DFT results

When YBiRuO₆ (space group P3̄1c) is calculated with r2SCAN, the worst-axis ρ0λ is 72.5 ×10⁻¹⁶ Ω m² and the transport spin polarization is 17 %.